First-principles data

formula & symmetry & case & functional & remark & result \\
\hline
substitutional Cl on the O site in amorphous In-Zn-O (In:Zn = 1:2) & - & where the host O had one 1.88 Å bond to Zn and two bonds to In of 2.03 and 2.05 Å & HISS & a learned potential made the glass; not checked against measurements; one site in one model; includes a lasting rearrangement of the glass & Fermi level, counted upwards from the conduction band minimum, at which the ion takes two electrons and parts into a neutral O vacancy and a distant ion (charge +1) 0.15 eV \\
the first transition state in the aqueous cleavage of the Si-Sb bond of SiH2(OH)-SbH2 (a cluster model of antimony-doped silicon) by acid hydrolysis with H3O⁺ & - & 3 further explicit waters, etchant at 1 mol/L, associative path; at this point: 2 H transfers & ωB97M-V/SMD//B3LYP-D4 & - & Si-Sb Wiberg bond order (bond to the leaving group) 0.89; IAO net charge q(Si) of the central atom 0.94 e; IAO partial charge of the leaving antimony atom 0.56 e \\
HfSiO$_4$ (hafnium(IV) silicate) & I4$_1$/amd & vanadium at the Hf position, most favourable atomic arrangement for each defect charge & DD-r2SCAN & the supercell may bias an open shell's anisotropy; not checked against measurements & dE_f/dε for biaxial strain in the (001) plane, tension positive, q = 0 147 meV/%; strain derivative of the defect formation energy under uniaxial tension along [100], charge state 0 70 meV/% \\
CuAu-I ordered InGaAs$_2$ & P$\bar{4}$m2 & $\mathrm{Si_{In}}$-$\mathrm{V_{In}}$ pair, In and Ga in alternate (001) planes (the real alloy is mostly random), charge -1, Cs symmetry, local vibrational mode: the 2nd highest of 3 & r²SCAN & - & KE(defect Si)/KE(mode) 0.83; mode kinetic energy fraction on As at 2.43 Å from the defect's Si 0.06; proportion of the vibrational mode's kinetic energy carried by an As neighbour 2.44 Å away from the Si of the defect (greater share of 2 such neighbours) 0.05; fraction of the mode's kinetic energy on an As atom 2.44 Å from the defect's Si (smaller fraction of 2 such atoms) 0.04; angle between the c axis and the displacement of the defect Si atom 8 ° \\
MoI$_4$ on the Si-terminated tetragonal MoSi$_2$(112) surface at an initial Cl coverage of 8.1 atoms/nm² & - & cell cross-section 1.24 nm^2 & RPBE//rev-vdW-DF2 & the same calculation in rev-vdW-DF2 missed its lab check on clean surfaces; the surface itself rearranges; it may split as it lands; the layer has a lower arrangement that the search missed; may include a further rebuilding of the surface & E$_{ads}$ (negative if bound) 0.28 eV \\
a free-standing (010) film of 6 cation layers cut from polar orthorhombic (Pca21) Hf0.5Zr0.5O2 & - & polar axis c, Hf and Zr in alternate planes, with 2 × (O added as a peroxide) on each face per 27 Å² cell & r2SCAN+rVV10 & not checked against measurements & interlayer relaxation between cation layers 1 and 2 relative to the bulk (numbered from the surface with the higher vacuum level) 0.4 %; interlayer relaxation between cation layers 2 and 3 relative to the bulk (numbered from the surface with the higher vacuum level) -0.1 %; interlayer relaxation between cation layers 3 and 4 relative to the bulk (numbered from the surface with the higher vacuum level) 0.4 %; interlayer relaxation between cation layers 4 and 5 relative to the bulk (numbered from the surface with the higher vacuum level) -0.5 %; interlayer relaxation between cation layers 5 and 6 relative to the bulk (numbered from the surface with the higher vacuum level) 4.1 % \\
aqueous-phase Si-N cleavage by HF + HCl in Si(NH$_2$)$_2$(OH)-N(SiH$_3$)$_2$ (SiN cluster model) & - & 3 additional explicit water molecules, 1 M preassociated etchant, associative pathway & B3LYP-D4/C-PCM & this method missed its lab check; probably overstates the barrier, as another protonated group would leave first; ωB97M-V's Si-N barriers are far below those from measured etch rates & ΔG at 25 °C from the lower to the upper of the two points defining the ωB97M-V barrier 52.3 kJ mol⁻¹ \\
boron ingress at the Ni/Si-terminated (010) face of NiSi & - & lattice setting b < a < c, 1.7 × 10¹⁴ B atoms/cm², initial state the most stable site at depth ≤ 2.15 Å, final state the most stable site at depth 2.15–4.3 Å & rev-vdW-DF2 & not checked against measurements; a host atom moved far off its site; metastable, as a structure with a displaced host atom lies over 1 eV lower; the saddle leads to a state with a displaced host atom; not the effective barrier, as the route passes a lower minimum that would trap the atom & transition-state energy relative to the initial state, excluding zero-point energy 0.56 eV \\
HfO$_2$ (hafnium dioxide) & Pca2$_1$ & $\mathrm{W_{Hf}}$ center, charge -3, spin 1/2, about C1 symmetry, nucleus: Hf with 7 O at 2.05 to 2.25 Å, 3.62 Å from the atom with the most spin & r2SCAN on HSE06 geometries & hardly checked against measurements for such a metal; the electron may be partly the host's own; the isotropic part lacks core polarization & isotropic hyperfine coupling constant of ¹⁷⁷Hf 10.3 MHz; ¹⁷⁷Hf anisotropic hyperfine parameter b (A∥ = a + 2b) 0.31 MHz \\
zincblende zinc monoselenide & F$\bar{4}$3m & $\mathrm{P_{Se}}$ center, spin magnetic moments of 0 and 1 μB in charge states +1 and 0, respectively & HISS & one vibration describes it poorly; such barriers missed their lab check, and real ones can be far lower & classical activation energy for electron capture at charge +1, from the CC diagram 0.02 eV; hole capture barrier E$_b$ (classical, CCD, initial charge state q = 0) 0.39 eV \\
Si2Cl6 adsorbed on Si-terminated NiSi2(111) precovered with 5.2 CO per nm² & - & 1.15 nm² cell & rev-vdW-DF2 & - & longest Cl-Si bond length in the adsorbate 2.06 angstrom; r(Si–Si) within the adsorbate 2.34 angstrom \\
YMg$_2$Cu$_9$ & P6$_3$/mmc & r2SCAN-relaxed structure & r2SCAN with spin–orbit coupling + Boltzmann transport with a constant mean free path & the same calculation in r2SCAN missed its lab check; so anisotropic that a polycrystal's value can lie far from the mean & ordinary low-field Hall coefficient R$_H$ for B ∥ a at 295 K (negative for electrons) 2.31 ×10⁻¹⁰ m³/C; 295 K low-field ordinary Hall coefficient (B along c, electrons negative, holes positive) -2.22 ×10⁻¹⁰ m³/C; direction-averaged ordinary low-field Hall coefficient R$_H$ at 295 K (negative for electrons) 0.796 ×10⁻¹⁰ m³/C \\
amorphous mixed oxide of indium, gallium and zinc in the atomic proportions 1:3:2 & - & O atom (bonded to 1 In and 2 Zn; 3.24 Å from the defect) at interstitial H (charge -1; as H on metal; nearest metals Ga at 1.8 Å, In at 1.9 Å, Ga at 3.1 Å, Ga at 3.3 Å and Ga at 3.3 Å) & HSE06 on r2SCAN geometries & such values missed their lab check; a learned potential made the glass; usually not the lowest form at this charge; includes a lasting rearrangement of the glass & ¹⁷O NMR quadrupolar coupling parameter C_Q 5.61 MHz \\
Si$_2$H$_6$* → SiH$_3$SiH$_2$* + H* on the Si-terminated NbSi$_2$(10$\bar{1}$2) surface with 7.8 CH$_3$O/nm² preadsorbed & - & cell cross-section 1.53 nm^2 & r2SCAN+rVV10//rev-vdW-DF2 & the same calculation in rev-vdW-DF2 missed its lab check on clean surfaces' barriers; the surface itself rearranges; an adsorbed state may be short-lived; it may split as it lands; the barrier may be far too high, as the top wasn't joined to the reactant; no saddle, as the path falls straight to the products & E$_{max}$(proposed path) − E(adsorbed reactant) 1.13 eV \\
otherwise H-saturated Si(111) surface & - & band of the Si-H stretch of SiH bonded to three Si (one mode per cell) at the reacting site after the step SiH2Cl2(g) → SiH2Cl* + Cl* (at two neighbouring top atoms (bare Si and bare Si)), supercell cross-section 1.2 nm² & GGA-PBEsol & not checked against measurements; the product may have lower forms; rough, from few k-points & absolute IR intensity A per cell (E ∥ surface, both directions summed) 1.0 km/mol \\
O/Ru(0001) at θ = 1/4 ML, hcp hollow sites, (2×2) & - & band of the C-H stretch of CH bonded to two C and Pt (4 modes per cell) at the reacting site after the step Pt(MeCp)Me3 → C9H15Pt* + H* (Pt(MeCp)Me3 dissociates at a C-H bond of the ring's methyl), supercell cross-section 1.0 nm² & rev-vdW-DF2 & not checked against measurements; the product may have lower forms & surface-normal component of the infrared intensity per cell 0.2 km/mol \\
C & Fd-3m & Tc on C's site, charge +1, spin 1, about Td symmetry & r2SCAN on HSE06 geometries & - & integrated spin density summed over all C sites 0.47 electrons; integrated spin density summed over all Tc sites 1.53 electrons \\
bare β-Ga2O3(010) & - & Al atom (in C4H10AlO; bonded to C and O, and to 3 O of the surface) of reacted AlMe2(OiPr) (split into C4H10AlO (on Ga and O) and CH3 (on Ga)), coverage 0.73 per nm² & r2SCAN ΔSCF on r2SCAN+rVV10 geometries & its lab check passed, but had no case like this; the surface is metastable, as it has a lower form; its calibration, in a metal, may not carry over; other products may be lower & BE(Al 2p3/2) relative to E$_{vac}$ of the surface prior to adsorption (single-line experimental calibration) 79.08 eV \\
alpha-quartz silicon(IV) oxide & P3$_2$21 & $\mathrm{F_{O}}$-$\mathrm{V_{O}}$ pair, spin magnetic moments of 0 and 1 μB in charge states +1 and 0, respectively & HSE & such values missed their lab check & structural relaxation energy of the q = +1 state from the atomic positions of the q = 0 state 2.11 eV; structural relaxation energy of the q = 0 state from the atomic positions of the q = +1 state 2.41 eV \\
amorphous mixed oxide of indium, gallium and zinc in the atomic proportions 1:2:1 & - & O atom (bonded to 4 In; 3.53 Å from the defect) at interstitial H (charge -1; as a hydroxyl; nearest metals Zn at 2.3 Å, Ga at 2.6 Å, In at 2.7 Å, In at 2.7 Å and In at 2.8 Å) & r²SCAN & such values missed their lab check; a learned potential made the glass; metals trap two of the electrons, and in HSE06 such forms are almost never as stable as charge +1; includes a lasting rearrangement of the glass & ¹⁷O NMR quadrupolar coupling parameter C_Q -1.78 MHz; EFG asymmetry parameter η 0.72 \\
WC & P-6m2 & Zn migration by the vacancy mechanism, on C's site, paired with a vacancy of C, rich limits set by the pure elements or spontaneous vacancies, ignoring other compounds & optB86b-vdW on r2SCAN geometries & the same calculation in r2SCAN missed its lab check; diffusion in real samples may be far faster & diffusion activation energy at the equilibrium vacancy concentration under W-rich conditions 4.56 eV; diffusion activation energy at the equilibrium vacancy concentration under C-rich conditions 5.05 eV \\
Ru at the Σ3 (112)[1-10] symmetric tilt grain boundary in fcc Ir & - & 1.38 solute atoms per nm² & GGA-PBEsol & the same calculation in r2SCAN missed its lab check; the solute's site lies off the boundary plane & ΔE$_{seg}$ of the lowest-energy segregation site vs. the most stable bulk Ir site (negative = favourable) 0.01 eV \\
O interstitial near the amorphous Al$_2$O$_3$/amorphous InGa$_3$Zn$_2$O$_8$ interface & - & depth 0.8 Å in amorphous InGa$_3$Zn$_2$O$_8$ measured from interface 1, bonds to 1 O and 1 Zn in the +1 charge state and to 1 Al, 1 Ga and 1 Zn in the -2 state & HISS & one site in one model; a metastable level in HSE06; the glass itself may hold the carrier; includes a wider rearrangement of the stack; the defect moves or rebonds away from this site; its depth differs with its charge; the same calculation in HSE06 missed its lab check & defect level (0/-1) above E$_V$ of a-InGa$_3$Zn$_2$O$_8$ 3.16 eV \\
ZrN(100) surface carrying 14.3 adsorbed chlorine atoms per nm², with no adsorbates beforehand & - & reaction 1/2 Cl2(g) → Cl(surface), 0.84 nm^2 surface supercell & r2SCAN+rVV10 & not checked against measurements; a rebuilt layer, which a real surface needn't reach; its electronic state is in doubt; the slab may be too thin; this coverage is unstable against its neighbours, or a lower structure was missed & mean ΔE$_{rxn}$ from zero up to this coverage -2.47 eV; ΔE$_r$ averaged over the coverage interval starting at 9.5 nm⁻² and ending at this coverage -1.49 eV \\